Calculated properties

Within DFT-r2SCAN, BiSr<sub>4</sub>O<sub>7</sub> [No. 4] is found to have a total magnetic moment per atom of 0.08 Bohr magnetons per atom.